Computed values

orthorhombic Sc2Se2Te (No. 71) (-1% biaxial strain parallel to (001)) was studied in LDA, where its volume equals 24.7 Å3/atom. Within PET-OMAD-S (machine-learned potential), orthorhombic NbGeO4 (No. 65) (+1% biaxial strain parallel to (001)) is found to have a total energy per atom referenced to zero strain of 2.758 meV per atom and a mean in-plane stress (negative in compression) of 4.138 GPa. Sc4AsS4 (I4/m) was studied in MACE-MPA-0 (machine-learned potential), where its elastic stiffness constant C44 equals 41.41 GPa, its Poisson's ratio νH in the Hill approximation equals 0.204, its longitudinal sound velocity vl (polycrystalline) equals 6.362 km s⁻¹, its transverse acoustic velocity vT in polycrystalline form equals 3.878 km s⁻¹ and its elastic Debye temperature θD equals 469.1 K. Mn3Si2 (R-3m) was studied in SevenNet-l3i5 (machine-learned potential), where its volume equals 12.9 Å3/atom. Within GGA-PBEsol, orthorhombic Ti3Co5Al4 (No. 25) (+3% biaxial strain parallel to (010)) is found to have an average DOS within approximately ±0.4 eV of the Fermi level of 0.729 states/eV per atom, a spin polarization near the Fermi level of -6.75 %, a largest single-site spin moment (m_max) of 0.397 μ_B, a total energy per atom referenced to zero strain of 17.22 meV per atom and a mean in-plane stress (negative in compression) of 6.471 GPa. orthorhombic PtGe2 (No. 58) was studied in rev-vdW-DF2, where its elastic Debye temperature θD equals 274.9 K. Within HSE06+D3(BJ), 18R-SnSe2 is found to have a theoretical electronic band gap of 1.30 eV. When SnSe2 (CdI2 type, P-3m1) is measured, the band gap is 0.97 eV (single crystal, 300 K, indirect, forbidden transitions, optical absorption edge). Within HSEsol, Co3CuAl3 (R3m) is found to have a magnetic moment per atom of 0.73 μ_B/atom. Within GGA-PBEsol, monoclinic Au8Zn2In (No. 12) is found to have a formation enthalpy of -0.15 eV per atom. Within GGA-PBEsol, CrRh2Pb (I4/mmm) (on the lattice of CrRh2Sn) is found to have a magnetic moment per atom of 0.00 μ_B/atom. Within GGA-PBEsol, cubic CrZn3Se4 (No. 215) (opposite spins on successive (001) layers) is found to have a magnetic moment per atom of 0.00 μ_B/atom. Within SevenNet-0 (machine-learned potential), monoclinic Ag7Bi3 (No. 12) is found to have a bulk modulus of 50 GPa. Within GGA-PBEsol, orthorhombic NdNi4Cu (No. 65) (-0.75% biaxial strain parallel to (001)) is found to have a volume of 13.3 Å3/atom. Within HSE, Pd6MnNiS8 (P2/m) (-0.5% uniaxial strain along [100]) is found to have a magnetic moment per atom of 0.30 μ_B/atom. Within GGA-PBEsol, Cr4Mo (R-3m) is found to have a theoretical electronic band gap of 0.00 eV. Within GGA-PBEsol, Tl2WBr6 (Fm-3m) (-3% biaxial strain in the (111) plane) is found to have a volume of 27.8 Å3/atom. monoclinic Nb2Ni2Zn3 (No. 12) was studied in MACE-MPA-0 (machine-learned potential), where its formation enthalpy equals -0.16 eV per atom. Within SevenNet-l3i5 (machine-learned potential), orthorhombic Hf2Co2Zn (No. 71) is found to have a formation enthalpy of -0.43 eV per atom. Within GGA-PBEsol, tetragonal Nb8Re (No. 139) (at p = 8 GPa) is found to have an average DOS within approximately ±0.2 eV of the Fermi level of 1.031 states/eV per atom. Within optB88-vdW, triclinic C8H12O4 (No. 2) (at p = 4 GPa) (remark: doubtful) is found to have a reciprocal of the direction-averaged inverse hole effective mass of 2.160 m₀. tetragonal Ba5SrLa2Sn8 (No. 139) was studied in GGA-PBEsol, where its average DOS within approximately ±0.4 eV of the Fermi level equals 0.700 states/eV per atom. orthorhombic CuZnGa2 (No. 63) was studied in HSE, where its volume equals 15.8 Å3/atom. In4AlPAs4 (Imm2) was studied in PBE0, where its theoretical smallest direct gap equals 1.431 eV. Within BEEF-vdW, orthorhombic Mn4Pt2LiCu (No. 21) is found to have a magnetic moment per atom of 0.02 μ_B/atom. rhombohedral CdTe (No. 166) was studied in M06-SX, where its theoretical electronic band gap equals 1.40 eV. Experimentally, CdTe (cubic, F-43m) has a band gap of 1.44 eV (direct). Within rVV10, triclinic C20H16Br4FeS8Se8 (No. 2) (ε = +1% along [010], all other strain components zero) is found to have an average DOS within approximately ±0.4 eV of the Fermi level of 0.125 states/eV per atom, a spin polarization near the Fermi level of -42.04 % and a largest single-site spin moment (m_max) of 3.600 μ_B. Within GW (G0W0@r²SCAN), monoclinic Mg2SnCdSe4 (No. 12) (in the unit cell of Mg2SnZnSe4) is found to have a theoretical smallest direct gap of 2.366 eV. orthorhombic MgSO (No. 44) was studied in MS1, where its theoretical smallest direct gap equals 2.388 eV. tetragonal SrPtCuGa2 (No. 129) was studied in AM05 (remark: doubtful: it includes the strain energy of another functional's geometry), where its formation enthalpy equals -0.56 eV per atom. monoclinic La4PTe2Se (No. 10) (in the unit cell of La4PTe2S) was studied in GGA-PBEsol, where its theoretical electronic band gap equals 0.00 eV. Within mBEEF, trigonal Ca2MgO3 (No. 164) is found to have a reciprocal of the direction-averaged inverse hole effective mass of 1.006 m₀. Within LAK, orthorhombic KBa2BiO5 (No. 71) (-0.5% biaxial strain parallel to (010)) (remark: doubtful) is found to have a reciprocal of the direction-averaged inverse hole effective mass of 1.908 m₀.